DFT results

1. Hf₃W₃C₂N₄ in P321: r²SCAN density of states within about 0.4 eV of the Fermi level 0.326 states/eV per atom, energy of mixing from HfWN2 and HfWC2 in the P-6m2 structure -73.09 meV/atom
2. CsRbClI in P4mm, neutral Cl-on-I antisite, 32-atom cell: r²SCAN mean outward shift of the defect site's first shell of neighbours -0.231 Å, largest shift of a host atom 0.416 Å
3. B₄PN₃ in P-43m: HSE06@PBE theoretical band gap 2.8 eV
4. HfNbN₂ in C2/m, (010) face, 4.6 Å thick film: PBE surface energy 2.3 J/m2